Calculated properties

Compound, System, Method, Remark, Result
the first transition state in the aqueous cleavage of the Hf-O bond of Hf(OH)3-OHf(OH)3 (a cluster model of HfO2) by H2PO4⁻, "3 further explicit waters, etchant at 1 mol/L, a path on which the metal first binds the new group; at this point: Hf-O forms", B3LYP-D4/C-PCM, -, magnitude of the imaginary vibrational frequency 68 1/cm; length of the forming Hf–O bond 3.200 Å
amorphous In-Ga-Zn-O (In:Ga:Zn = 3:2:1), "O atom (bonded to 2 In and 1 Ga at 1.82 to 2.22 Å), undefected host, quenched structure no. 7", r2SCAN, "such values missed their lab check; a learned potential made the glass; the sign means little, as η is near 1", ¹⁷O quadrupolar coupling constant C_Q -4.94 MHz; electric field gradient asymmetry parameter 0.91
amorphous In-Ga-Zn-O (In:Ga:Zn = 1:1:4), "O atom (bonded to 1 In, 1 Ga and 2 Zn; 3.27 Å from the defect) at an O vacancy with one H 3.4 Å away (charge -1; as H on metal; the missing O was bonded to 1 Ga and 2 Zn; the metals nearest to the vacant site are Zn at 1.6 Å, Zn at 1.7 Å, Zn at 2.1 Å, Zn at 2.2 Å and Zn at 3.3 Å)", HSE06 on r²SCAN geometries, "such values missed their lab check; a learned potential made the glass; it may ionize in a larger cell; metals trap two of the electrons, and in HSE06 such forms are almost never as stable as charge +1; includes a lasting rearrangement of the glass; the sign means little, as η is near 1", ¹⁷O quadrupolar coupling constant C_Q -3.42 MHz
MoO₂Br₂* → MoO₂Br* + Br* on Mo(321) precovered with 6.3 Br/nm², surface cell area 1.11 nm², rev-vdW-DF2, "this method missed its lab check on clean surfaces' barriers; the layer rearranges into a higher form than its reference, and a lower one may exist; the saddle has no imaginary mode on a rigid slab", activation barrier relative to the adsorbed reactant 0.39 eV
pristine (10-10) surface of wurtzite ZnO, "ordered monolayer of the carboxylic acid C12H24O2 (R-COOH → RCOO* + H*, R = undecyl, H* on a surface anion)", BEEF-vdW on rev-vdW-DF2 geometries, this kind of calculation missed its lab check, "grafting density giving the lowest per-molecule energy (of 2.98, 3.98 and 4.47) 2.98 molecules/nm²"
amorphous In-Ga-Zn-O (In:Ga:Zn = 2:3:1), "Ga atom (bonded to 5 O; 3.40 Å from the defect) at an O vacancy (charge +2; the missing O was bonded to 2 In, 1 Ga and 1 Zn; nearest metals In at 2.3 Å, Zn at 2.3 Å, In at 2.9 Å, Ga at 2.9 Å and Ga at 3.4 Å)", LAK on r²SCAN geometries, such values missed their lab check; a learned potential made the glass, NQCC C_Q for Ga-71 -12.2 MHz
clean (0001) surface of cobalt, "C atom (bonded to H and 2 C, and to 2 Co of the surface) of intact adsorbed benzotriazole, at a coverage of 1.19/nm²", r²SCAN ΔSCF on r²SCAN+rVV10 geometries, "its lab check passed, but had no case like this", "binding energy of the C 1s photoemission line (zero at the Fermi level, calibrated using one measured line) 284.85 eV"
hydrolytic Si–O bond scission of SiH₃-OH by H₃O⁺ in aqueous acid, "with 3 extra explicit water molecules and 1 M etchant, via an associative route", ωB97M-V/SMD//B3LYP-D4, "this method missed its lab check; in ωB97M-V/SMD it lies below a neighboring minimum, so is no barrier from that side; probably too high, as the hydronium must stay beside the bond", "Gibbs free energy of the first transition state (Si-O bond formation and H transfer) relative to the separated reactants at 25 °C 38.6 kJ mol⁻¹; relative Gibbs energy of TS2 (Si-O cleavage and H transfer, 25 °C, separated reactants = 0) 44.8 kJ mol⁻¹"
"AlN(10-10), with one OH on each top Al and one H on each top N", "reaction O-H* + WF6 → O-WF5* + HF (first ligand exchange), 0.93 nm² cell", HSE06-D3(BJ)//r²SCAN+rVV10, not checked against measurements, "reaction energy after desorption of the gaseous product, relative to the separated reactants -0.69 eV; product-complex energy relative to the separated reactants (products adsorbed, not yet desorbed) -1.35 eV; desorption energy of the volatile product 0.66 eV"
tetragonal rutile O₂Sn, "cadmium-on-tin substitution (CdSn), net magnetization 1 μB (q = -1), 0 μB (q = -2)", DD-r²SCAN, -, "generalized coordinate change ΔQ, charge states -1/-2 1.37 amu^½ Å; largest atomic displacement between the -1 and -2 charge states 0.09 Å"
"H₂* on Si-terminated RhSi(011) (MnP prototype, b < a < c) at a preadsorbed Si coverage of 12.6 nm⁻²", surface cell area 1.58 nm², RPBE//rev-vdW-DF2, the same calculation in rev-vdW-DF2 missed its lab check on clean surfaces; the search may have missed a lower arrangement of the layer, E_ads (negative if bound) 0.02 eV; weakening of adsorption relative to the clean surface (positive if weaker) 0.01 eV
OCH₃-terminated α-cristobalite SiO₂(101) at 4.9 OCH₃ nm⁻², "etch step (*O)3Si(OCH3) + H2O(g) → (*O)3Si(OH) + CH3OH(g) (H2O replacing OCH3), 1.63 nm² surface cell", HSE06-D3(BJ)//r²SCAN+rVV10 with a CCSD(T) cluster correction, not checked against measurements, ΔE_ads prior to reaction (< 0 when bound) -0.41 eV; relative energy of the separated products (separated reactants = 0) 0.20 eV; adsorbed product complex energy with respect to the isolated reactants -0.17 eV; E_des of the gaseous product 0.37 eV